Computed values

With DFT-PBEsol, we obtain for a sheet of Sn2Pt2S4Te3Se (+1.5% uniaxial strain along a shortest lattice vector) a strain energy of 1.532 meV/atom and a 2D uniaxial stress σ (positive in tension) of 0.890 N/m.
With DFT-PBEsol, we obtain for w-indium mononitride (+0.75% biaxial strain in the (10-10) plane) a strain energy of 1.073 meV/atom and a mean in-plane stress (negative in compression) of 1.607 GPa.
Calculations on Pd$_{6}$GeSi$_{2}$ in P$\bar{6}$2m (+3% biaxial strain in the (0001) plane) with DFT (r2SCAN) (remark: doubtful) yield a strain energy of 6.425 meV/atom.
With Stillinger-Weber (force field), we obtain for CdZn4S5 in R3m (-2.4% biaxial strain in the (10-10) plane) a strain energy of 10.35 meV/atom and a mean in-plane stress (negative in compression) of -3.519 GPa.
With SevenNet-l3i5 (machine-learned potential), we obtain for Fe5Co2Pt2Ni in P4/mmm (+1% uniaxial strain along [110]) (remark: doubtful: it relaxed to a cell whose proportions differ from the given one's by over 8%) a strain energy of 0.195 meV/atom and a uniaxial stress (+ tensile, − compressive) of 0.499 GPa.
With SevenNet-l3i5 (machine-learned potential), we obtain for SnS (stannous sulfide) in Pnma (+1% uniaxial strain along [001]) a strain energy of 0.120 meV/atom and a uniaxial stress (+ tensile, − compressive) of 0.151 GPa.
With CHGNet 0.3.0 (machine-learned potential), we obtain for ordered In$_{1.5}$Ga$_{0.5}$O$_{3}$ in R3 (+4.5% shear strain between [11-20] and [0001]) a strain energy of 3.472 meV/atom and a shear stress of 2.023 GPa.
With PET-OMAD-S (machine-learned potential), we obtain for W$_{2}$Ta$_{3}$ in Fmmm (-1% uniaxial strain along [100]) a strain energy of 0.905 meV/atom and a uniaxial stress (+ tensile, − compressive) of -1.755 GPa.
With DFT-PBE, we obtain for ordered Ga$_{0.5}$Al$_{0.5}$N in P3m1 (+3.6% uniaxial strain along [1-100], other dimensions held) a strain energy of 14.94 meV/atom and a uniaxial stress (+ tensile, − compressive) of 11.79 GPa.
With DFT-PBEsol, we obtain for Li6O2ClBr in P4/mmm (+1% biaxial strain in the (001) plane) a strain energy of 0.758 meV/atom and a mean in-plane stress (negative in compression) of 1.047 GPa.
Calculations on zinc-blende gallium monoarsenide in F$\bar{4}$3m (-1.6% biaxial strain in the (001) plane) with PET-OMat-S (machine-learned potential) yield a strain energy of 4.132 meV/atom and a mean in-plane stress (negative in compression) of -1.743 GPa.
With PET-MAD-S 1.6 (machine-learned potential), we obtain for Mg3Pb5S7Se in R3m (+1.6% biaxial strain in the (0001) plane) a strain energy of 3.444 meV/atom and a mean in-plane stress (negative in compression) of 1.447 GPa.
With PET-OMAD-S (machine-learned potential), we obtain for AlVC$_{2}$ in P3m1 (+1% biaxial strain in the (0001) plane) a strain energy of 2.944 meV/atom and a mean in-plane stress (negative in compression) of 4.524 GPa.
With MACE-MPA-0 (machine-learned potential), we obtain for Mg2HgZnO4 in P4/mmm (+1% biaxial strain in the (100) plane) a strain energy of 0.904 meV/atom and a mean in-plane stress (negative in compression) of 1.239 GPa.
Calculations on ordered Ta$_{0.5}$Nb$_{0.5}$P in Pmm2 (+1.8% shear strain between [001] and [010]) with SevenNet-0 (machine-learned potential) yield a strain energy of 1.595 meV/atom and a shear stress of 1.767 GPa.
Calculations on NaAgCl$_{2}$ in P4/mmm (+2.4% biaxial strain in the (110) plane, other dimensions held) with SevenNet-l3i5 (machine-learned potential) yield a strain energy of 5.333 meV/atom and a mean in-plane stress (negative in compression) of 1.466 GPa.
Calculations on TiMoS$_{4}$ in P$\bar{6}$m2 (-3% biaxial strain in the (0001) plane) with GFN1-xTB (tight binding) (remark: doubtful: it relaxed to a cell whose proportions differ from the given one's by over 8%) yield a strain energy of 19.11 meV/atom and a mean in-plane stress (negative in compression) of -6.215 GPa.
With SevenNet-l3i5 (machine-learned potential), we obtain for BaSrCuO$_{3}$ in Imm2 (-1.5% biaxial strain in the (001) plane) a strain energy of 3.588 meV/atom and a mean in-plane stress (negative in compression) of -2.408 GPa.
With DFT-PBE, we obtain for Ga$_{3}$V$_{3}$N$_{8}$ in P$\bar{6}$ (+1.6% uniaxial strain along [11-20]) (remark: doubtful: it includes the strain energy of another functional's geometry) a strain energy of -1.769 meV/atom.
With PBE+D3(BJ), we obtain for Ta2Mo2O11 in R-3m (+0.75% uniaxial strain along [11-20]) a strain energy of 0.302 meV/atom and a uniaxial stress (+ tensile, − compressive) of 0.860 GPa.
With GFN1-xTB (tight binding), we obtain for WMoS$_{2}$Se$_{2}$ in P3m1 (-2.4% biaxial strain in the (0001) plane) a strain energy of 13.21 meV/atom and a mean in-plane stress (negative in compression) of -5.030 GPa.
Calculations on IrNi3GeSi3 in Pm (+1.5% biaxial strain in the (001) plane, other dimensions held) with PET-MAD-S 1.6 (machine-learned potential) yield a strain energy of 6.842 meV/atom and a mean in-plane stress (negative in compression) of 5.453 GPa.
Calculations on Co4NiSi10 in R-3m (+3% shear strain between [1-100] and [0001]) with GFN1-xTB (tight binding) yield a strain energy of 1.338 meV/atom and a shear stress of 1.056 GPa.
Calculations on RuNbO4 in Cmmm (+2.4% biaxial strain in the (100) plane, other dimensions held) with MACE-MPA-0 (machine-learned potential) yield a strain energy of 19.62 meV/atom and a mean in-plane stress (negative in compression) of 10.78 GPa.